Li3ScHfO5 (Cm) was studied in r2SCAN, where its crystallographic density Dx equals 5.27 g/cm^3, its energy relative to competing phases equals 6 meV atom⁻¹ and its atomisation energy per atom equals 6.03 eV per atom. CoRhSi (Pnma) was studied in r2SCAN, where its crystallographic density Dx equals 8.74 g/cm^3, its energy relative to competing phases equals 30 meV atom⁻¹, its atomisation energy per atom equals 5.50 eV per atom and its N(EF) equals 0.69 per eV per atom. La5Co12Al54 (P6/mmm) was studied in r2SCAN, where its crystallographic density Dx equals 3.87 g/cm^3, its energy relative to competing phases equals 6 meV atom⁻¹, its atomisation energy per atom equals 4.20 eV per atom and its N(EF) equals 0.12 per eV per atom. KInTe2 (I4/mcm) was studied in r2SCAN+rVV10, where its crystallographic density Dx equals 5.01 g/cm^3, its energy relative to competing phases equals -95 meV atom⁻¹ and its atomisation energy per atom equals 3.03 eV per atom. BiGe4Te5 (Immm) was studied in r2SCAN+rVV10, where its crystallographic density Dx equals 6.86 g/cm^3, its energy relative to competing phases equals 121 meV atom⁻¹, its atomisation energy per atom equals 3.13 eV per atom and its N(EF) equals 0.37 per eV per atom. Within r2SCAN, Ni3In2Sn (Pmma) is found to have a crystallographic density Dx of 8.53 g/cm^3, an energy relative to competing phases of 1 meV atom⁻¹, an atomisation energy per atom of 3.91 eV per atom and a N(EF) of 0.54 per eV per atom. Nd2Ir2O7 (Imm2) was studied in r2SCAN, where its crystallographic density Dx equals 9.32 g/cm^3 and its energy relative to competing phases equals 38 meV atom⁻¹. CsBS4 (P4/ncc) was studied in r2SCAN+rVV10, where its crystallographic density Dx equals 3.09 g/cm^3 and its atomisation energy per atom equals 3.91 eV per atom. Ti4Ni15Si (P4/m) was studied in r2SCAN, where its crystallographic density Dx equals 8.17 g/cm^3, its energy relative to competing phases equals 11 meV atom⁻¹, its atomisation energy per atom equals 5.11 eV per atom and its N(EF) equals 0.17 per eV per atom. Within r2SCAN+rVV10, zircon-type scandium vanadate (I41/amd) is found to have a crystallographic density Dx of 3.81 g/cm^3, an energy relative to competing phases of -81 meV atom⁻¹ and an atomisation energy per atom of 6.59 eV per atom. In experiments on it, the density is 3600 kg/m³, or 3.6 g/cm³. TiOsIrGa (Fmm2) (no spin) was studied in r2SCAN, where its crystallographic density Dx equals 14.68 g/cm^3 and its atomisation energy per atom equals 6.42 eV per atom. Within PBEsol, Ta3RuSn2C (Fd-3m) is found to have a crystallographic density Dx of 13.48 g/cm^3, an energy relative to competing phases of 132 meV atom⁻¹ and a N(EF) of 0.31 per eV per atom. HfI2Cl2 (P2/c) was studied in r2SCAN+rVV10, where its crystallographic density Dx equals 4.86 g/cm^3, its energy relative to competing phases equals 6 meV atom⁻¹ and its atomisation energy per atom equals 4.03 eV per atom. ZrP2Se6 (R3) was studied in optB86b-vdW, where its crystallographic density Dx equals 4.28 g/cm^3 and its energy relative to competing phases equals 42 meV atom⁻¹. Within r2SCAN+rVV10, Ca4MgTe2S3 (R-3m) is found to have a crystallographic density Dx of 3.54 g/cm^3, an energy relative to competing phases of 60 meV atom⁻¹ and an atomisation energy per atom of 4.54 eV per atom. Within r2SCAN, PbBe2BPO7 (Pc) is found to have a crystallographic density Dx of 5.22 g/cm^3, an energy relative to competing phases of 29 meV atom⁻¹ and an atomisation energy per atom of 5.84 eV per atom.